First-principles data

Formula  System  Theory  Remark  Result
vapor-phase conversion of RhCl(PF3)2 into RhH(OH)Cl(PF3)2 via H2O oxidative addition  -  PBE0-D3(BJ)//ωB97X-D3(BJ)  the same calculation in ωB97M-V missed its lab check on activation energies  activation enthalpy at 298 K (from separated reactants, singlet path) 65.0 kJ/mol
gas-phase conversion of CoCl2 to Co(SiH3)Cl via silylation by SiH4 with release of HCl  -  PW6B95-D3(BJ)//ωB97X-D3(BJ)  not checked against measurements; the saddle lies below the separated products  activation enthalpy at 298 K (from separated reactants, quartet path) 121.1 kJ/mol
reaction of MoO2Br2 with HI to form MoO2BrI and HBr in the gas phase  -  PBE0-D3(BJ)//ωB97X-D3(BJ)  the same calculation in ωB97M-V missed its lab check on activation energies  activation enthalpy at 298 K (from separated reactants, singlet path) 41.8 kJ/mol
gas-phase reaction Cu(dmap)2 + H2 → CuH(dmap) + Hdmap  dmap: 1-dimethylamino-2-propoxo  PBE0-D3(BJ)  not checked against measurements; the saddle lies below the separated products; oxidative addition wasn't searched  activation enthalpy at 298 K (one step, from separated reactants) 94.7 kJ/mol; activation entropy at 298 K and 1 bar (one step, from separated reactants) -120 J/(mol K)
gas-phase reaction TiCl3(OiPr) → TiCl3(OH) + propene  -  CCSD(T)//PBE0-D3(BJ)  not checked against measurements  activation enthalpy at 298 K (one step) 199.2 kJ/mol
gas-phase reaction Sr(NMe2)2 → SrH(NMe2) + MeN=CH2  -  ωB97M-V//PBE0-D3(BJ)  not checked against measurements; the saddle lies below the separated products  activation enthalpy at 298 K (one step) 89.3 kJ/mol; Gibbs energy of activation at 298 K and 1 bar (one step) 88 kJ/mol; Gibbs energy of activation at 500 K and 1 bar (one step) 87 kJ/mol; Gibbs energy of activation at 700 K and 1 bar (one step) 85 kJ/mol
gas-phase reaction SiI3OCH(CH2N(CH3)2)(CH3) → CH3N(CH3)CH2CHCH2 + SiI3OH  -  r²SCAN-D4//PBE0-D3(BJ)  the same calculation in ωB97M-V missed its lab check on main-group barriers  activation enthalpy at 298 K (one step) 194.8 kJ/mol
the gas-phase protolysis TaCl5 + HCOOH → Ta(HCOO)Cl4 + HCl  -  r²SCAN-D4//ωB97X-D3(BJ)  the same calculation in ωB97M-V missed its lab check on activation energies  activation enthalpy at 298 K (from separated reactants, singlet path) -1.3 kJ/mol
gas-phase reaction Al(iPr-amd)I2 → Al(CH3)I2 + CH3CH(CH3)NCNCH(CH3)CH3  iPr-amd: N,N'-diisopropylacetamidinate  r²SCAN+rVV10//PBE0-D3(BJ)  the same calculation in ωB97M-V missed its lab check on main-group barriers; the saddle lies below the separated products; a bond opens before this saddle, over an unknown barrier  activation enthalpy at 298 K (one step) 236.5 kJ/mol
gas-phase reaction Al(CH3)3 + Si(NH2)(OSiH3)3 → Al(NHSi(OSiH3)3)(CH3)2 + CH4  second reactant: a molecular model of an amino group on oxide; surface modeled: silicon oxynitride  r²SCAN-D4//ωB97X-D3(BJ)  not checked against measurements  activation enthalpy at 298 K (from separated reactants, singlet path) -14.1 kJ/mol
gas-phase reaction SiBr(CH3)3 → Si(CH2)(CH3)2 + HBr  -  optB88-vdW//PBE0-D3(BJ)  the same calculation in ωB97M-V missed its lab check on main-group barriers; the saddle lies below the separated products  activation enthalpy at 298 K (one step) 267.6 kJ/mol
gas-phase reaction RhCp(CO)2 + NH3 → Rh(NH2)(CO)2 + CpH  -  r²SCAN-D4//PBE0-D3(BJ)  not checked against measurements; the saddle lies below the separated products; the barrier from the reactants' complex may be much higher  activation enthalpy at 298 K (one step, from separated reactants) 108.2 kJ/mol
the gas-phase reaction W(OMe)5 → WH(OMe)4 + HCHO  -  ωB97M-V//PBE0-D3(BJ)  not checked against measurements; the functionals disagree widely  activation enthalpy at 298 K (one step) 202.6 kJ/mol; Gibbs energy of activation at 298 K and 1 bar (one step) 210 kJ/mol; Gibbs energy of activation at 500 K and 1 bar (one step) 213 kJ/mol; Gibbs energy of activation at 700 K and 1 bar (one step) 215 kJ/mol
gas-phase reaction B(OtBu)3 + H2O → B(OH)(OtBu)2 + tBuOH  -  ωB97M(2)//PBE0-D3(BJ)  not checked against measurements; the barrier from the reactants' complex may be much higher  activation enthalpy at 298 K (one step, from separated reactants) 97.6 kJ/mol
vapor-phase conversion of Ir(CH2CHCH2)(CO)2 into IrH(CH2CHCH2)Cl(CO)2 via HCl oxidative addition  -  r²SCAN-D4//ωB97X-D3(BJ)  the same calculation in ωB97M-V missed its lab check on activation energies  activation enthalpy at 298 K (from separated reactants, singlet path) 18.2 kJ/mol
gas-phase conversion of AlH(CH3)2 to Al(SiH3)(CH3)2 via silylation by Si2H6 with release of SiH4  -  PW6B95-D3(BJ)//ωB97X-D3(BJ)  not checked against measurements  activation enthalpy at 298 K (from separated reactants, singlet path) 49.8 kJ/mol
the gas-phase reaction Zn(C2H5)Br → ZnHBr + C2H4  -  ωB97M(2)//PBE0-D3(BJ)  the same calculation in ωB97M-V missed its lab check on main-group barriers  activation enthalpy at 298 K (one step) 215.7 kJ/mol
reaction of Ga(CH3)3 with HI to form Ga(CH3)2I and CH4 in the gas phase  -  PW6B95-D3(BJ)//ωB97X-D3(BJ)  the same calculation in ωB97M-V missed its lab check on activation energies  activation enthalpy at 298 K (from separated reactants, singlet path) 11.9 kJ/mol
gas-phase ligand exchange Pt(CH3)3Cp + BH3 → PtH(CH3)2Cp + BH2CH3  -  ωB97M-V//ωB97X-D3(BJ)  not checked against measurements  activation enthalpy at 298 K (from separated reactants, singlet path) 62.1 kJ/mol
gas-phase reaction IrF3 + H2 → IrHF2 + HF  -  ωB97M-V//PBE0-D3(BJ)  not checked against measurements; oxidative addition wasn't searched  activation enthalpy at 298 K (one step, from separated reactants) 11.7 kJ/mol; Gibbs energy of activation at 298 K and 1 bar (one step, from separated reactants) 47 kJ/mol; Gibbs energy of activation at 500 K and 1 bar (one step, from separated reactants) 72 kJ/mol; Gibbs energy of activation at 700 K and 1 bar (one step, from separated reactants) 98 kJ/mol
gas-phase reaction BMe2(NEtMe) → BMe2(NHMe) + C2H4  -  ωB97M(2)//PBE0-D3(BJ)  not checked against measurements  activation enthalpy at 298 K (one step) 343.5 kJ/mol
gas-phase reaction Ga(NEtMe)3 + H2S → Ga(NEtMe)2(SH) + HNEtMe  -  r²SCAN-D4//PBE0-D3(BJ)  not checked against measurements; the reactants first form a complex; the barrier from the reactants' complex may be much higher  activation enthalpy at 298 K (one step, from separated reactants) -21.9 kJ/mol
the gas-phase reaction HfEt(NMe2)3 → HfH(NMe2)3 + C2H4  -  ωB97M(2)//PBE0-D3(BJ)  not checked against measurements  activation enthalpy at 298 K (one step) 147.1 kJ/mol
gas-phase reaction HfCp2Cl2 + SiH3OSiOSiH3 → Hf(SiCl(OSiH3)2)Cp2Cl  second reactant: a molecular model of a twofold Si, which is a silylene; surface modeled: silica  PBE0-D3(BJ)//ωB97X-D3(BJ)  not checked against measurements  activation enthalpy at 298 K (from separated reactants, singlet path) -30.1 kJ/mol